Calculated properties

We ran PBE on hexagonal-diamond Ge(101̄0) (10.4-Å-thick slab passivated with hydrogen) and found that its ionization potential is 4.19 eV.